Crystal & Space group & Functional & Remark & Mixing enthalpy with respect to P21/m CaIn$_{2}$O$_{4}$ and P21/m MgIn$_{2}$O$_{4}$ [meV/atom] \\
\hline
CaMgIn$_{4}$O$_{8}$ & Pm & DFT-LDA & doubtful: it includes the strain energy of another functional's geometry & 44.25 \\